Computed values

According to LAK on r2SCAN geometries, a Ga atom (bonded to 4 O; 3.49 Å from the defect) at an O vacancy holding one H (charge +1; as H on metal; the missing O was bonded to 1 Ga and 2 Zn; nearest metals Zn at 2.1 Å, Ga at 2.2 Å, Zn at 2.5 Å, Zn at 3.3 Å and Ga at 3.8 Å) in amorphous InGaZnO4 of low density (5.53 g/cm³) (remark: such values missed their lab check; a learned potential made the glass; includes a lasting rearrangement of the glass) has a NQCC C_Q for Ga-71 of 8.4 MHz.
According to r2SCAN, a Ga atom (bonded to 4 O; 3.84 Å from the defect) at an O vacancy holding one H (charge -1; as H on metal; the missing O was bonded to 1 Ga and 2 Zn; nearest metals Zn at 1.6 Å, Zn at 1.9 Å, Ga at 2.0 Å, Zn at 2.9 Å and Ga at 3.3 Å) in amorphous oxide with a metal composition of In:Ga:Zn = 1:1:2 (remark: such values missed their lab check; a learned potential made the glass; it may ionize in a larger cell; metals trap two of the electrons, and in HSE06 such forms are almost never as stable as charge +1; the sign means little, as η is near 1) has a NQCC C_Q for Ga-71 of 22.0 MHz and a quadrupole asymmetry parameter η of 0.94.
According to HSE06 on r2SCAN geometries, a Ga atom (neighbours O at 1.78, 1.84, 1.85 and 1.86 Å; nearest metal Ga at 2.80 Å; 2.35 Å from the defect) at an O vacancy (charge +2; the missing O was bonded to 3 Ga; nearest metals Ga at 2.2 Å, Ga at 2.4 Å, Ga at 2.7 Å, Ga at 3.4 Å and Ga at 3.5 Å) in amorphous Ga2O3 (remark: such values missed their lab check; a learned potential made the glass; the sign means little, as η is near 1) has a NQCC C_Q for Ga-71 of 19.5 MHz and a quadrupole asymmetry parameter η of 0.89.
At the LAK on r2SCAN geometries level, a Ga atom (bonded to 4 O; 3.85 Å from the defect) at an O vacancy (charge 0; the missing O was bonded to 1 In, 2 Ga and 1 Zn; nearest metals Ga at 1.6 Å, In at 1.7 Å, Ga at 2.1 Å, Zn at 2.5 Å and Zn at 3.6 Å) in amorphous oxide with a metal composition of In:Ga:Zn = 1:2:1 (remark: such values missed their lab check; a learned potential made the glass) shows a NQCC C_Q for Ga-71 of -8.6 MHz.
According to LAK on r2SCAN geometries, a Ga atom (bonded to 4 O; 3.80 Å from the defect) at an O vacancy holding one H (charge +1; as H on metal; the missing O was bonded to 2 In and 1 Ga; nearest metals In at 2.0 Å, In at 2.4 Å, Ga at 2.4 Å, Ga at 3.2 Å and Zn at 3.5 Å) in amorphous In-Ga-Zn oxide (In:Ga:Zn = 3:1:2) (remark: such values missed their lab check; a learned potential made the glass) has a NQCC C_Q for Ga-71 of 22.6 MHz.
According to HSE06 on r2SCAN geometries, a Ga atom (bonded to 4 O at 1.81 to 1.93 Å) in amorphous oxide with a metal composition of In:Ga:Zn = 1:3:2 (quenched, defect-free, sample ID 3) (remark: such values missed their lab check; a learned potential made the glass) has a NQCC C_Q for Ga-71 of 21.4 MHz.
At the r2SCAN level, a Ga atom (bonded to 4 O; 2.62 Å from the defect) at interstitial H (charge -1; as H on metal; nearest metals In at 1.7 Å, Ga at 2.5 Å, Ga at 2.6 Å, Ga at 3.3 Å and Ga at 3.3 Å) in amorphous oxide with a metal composition of In:Ga:Zn = 2:2:1 (remark: such values missed their lab check; a learned potential made the glass; the structure isn't a minimum in HSE06; usually not the lowest form at this charge) shows a NQCC C_Q for Ga-71 of 34.8 MHz and a quadrupole asymmetry parameter η of 0.08.
At the r2SCAN level, a Ga atom (bonded to 5 O; 2.78 Å from the defect) at interstitial H (charge +1; as a hydroxyl; nearest metals Ga at 2.4 Å, Ga at 2.5 Å, Ga at 2.8 Å, Ga at 2.8 Å and In at 3.2 Å) in amorphous oxide with a metal composition of In:Ga:Zn = 2:3:1 (remark: such values missed their lab check; a learned potential made the glass) shows a NQCC C_Q for Ga-71 of 13.4 MHz and a quadrupole asymmetry parameter η of 0.56.
At the HSE06 on r2SCAN geometries level, a Ga atom (bonded to 4 O; 3.73 Å from the defect) at an O vacancy holding one H (charge +1; as H on metal; the missing O was bonded to 1 In, 1 Ga and 2 Zn; nearest metals Zn at 2.0 Å, Zn at 2.0 Å, Ga at 2.2 Å, In at 2.9 Å and Zn at 3.1 Å) in amorphous oxide with a metal composition of In:Ga:Zn = 2:1:2 (remark: such values missed their lab check; a learned potential made the glass; includes a lasting rearrangement of the glass) shows a NQCC C_Q for Ga-71 of -21.9 MHz.
At the r2SCAN level, a Ga atom (bonded to 4 O; to 5 O without the defect; 2.53 Å from the defect) at interstitial H (charge +1; as a hydroxyl; nearest metals Zn at 2.4 Å, Ga at 2.5 Å, In at 2.6 Å, In at 2.9 Å and Ga at 3.0 Å) in amorphous In-Ga-Zn oxide (In:Ga:Zn = 3:2:1) (remark: such values missed their lab check; a learned potential made the glass) shows a NQCC C_Q for Ga-71 of -14.2 MHz and a quadrupole asymmetry parameter η of 0.69.
According to LAK on r2SCAN geometries, a Ga atom (bonded to 4 O; 3.56 Å from the defect) at interstitial H (charge -1; as H on metal; nearest metals Zn at 1.7 Å, In at 2.0 Å, Zn at 2.4 Å, Zn at 3.1 Å and Ga at 3.3 Å) in amorphous oxide with a metal composition of In:Ga:Zn = 1:1:4 (remark: such values missed their lab check; a learned potential made the glass; usually not the lowest form at this charge) has a NQCC C_Q for Ga-71 of 21.7 MHz.
At the HSE06 on r2SCAN geometries level, a Ga atom (bonded to 4 O; 3.69 Å from the defect) at interstitial H (charge -1; as a hydroxyl; nearest metals Ga at 2.4 Å, Ga at 2.5 Å, In at 2.7 Å, Ga at 2.8 Å and In at 3.0 Å) in non-crystalline In-Ga oxide of metal composition In:Ga = 3:1 (remark: such values missed their lab check; a learned potential made the glass; it may ionize in a larger cell; metals trap two of the electrons, and in HSE06 such forms are almost never as stable as charge +1; includes a lasting rearrangement of the glass; the sign means little, as η is near 1) shows a NQCC C_Q for Ga-71 of -19.5 MHz.
At the HSE06 on r2SCAN geometries level, a Ga atom (bonded to 5 O; to 4 O without the defect; 3.64 Å from the defect) at an O vacancy holding one H (charge -1; as H on metal; the missing O was bonded to 2 Ga and 1 Zn; nearest metals Ga at 1.7 Å, Zn at 1.8 Å, Ga at 2.5 Å, Zn at 3.1 Å and Zn at 3.3 Å) in non-crystalline Ga-Zn oxide of metal composition Ga:Zn = 1:5 (remark: such values missed their lab check; a learned potential made the glass; metals trap two of the electrons, and in HSE06 such forms are almost never as stable as charge +1) shows a NQCC C_Q for Ga-71 of -27.4 MHz.
At the r2SCAN level, a Ga atom (bonded to 4 O; 3.48 Å from the defect) at interstitial H (charge -1; as H on metal; nearest metals Ga at 1.7 Å, In at 2.0 Å, Ga at 3.3 Å, In at 3.3 Å and In at 3.4 Å) in non-crystalline In-Ga oxide of metal composition In:Ga = 1:1 (remark: such values missed their lab check; a learned potential made the glass; usually not the lowest form at this charge) shows a NQCC C_Q for Ga-71 of 20.6 MHz and a quadrupole asymmetry parameter η of 0.48.
At the r2SCAN with semicore states level, a Ga atom (bonded to 5 O at 1.84 to 2.25 Å) in non-crystalline Ga-Zn oxide of metal composition Ga:Zn = 5:1 (quenched, defect-free, sample ID 1) (remark: such values missed their lab check; a learned potential made the glass) shows a NQCC C_Q for Ga-71 of 18.6 MHz.